First-principles data

Q: What does LAK on r2SCAN geometries give for an O atom (bonded to 3 Ga; 3.39 Å from the defect) at an O vacancy (charge 0; the missing O was bonded to 1 In, 1 Ga and 1 Zn; nearest metals In at 1.5 Å, Zn at 1.7 Å, Ga at 2.7 Å, Zn at 2.9 Å and Zn at 3.5 Å) in InGaZnO4 in a low-density amorphous state at 4.75 g/cm³ (remark: such values missed their lab check; a learned potential made the glass; includes a lasting rearrangement of the glass)?
A: The quadrupole coupling C_Q of ¹⁷O is 3.01 MHz.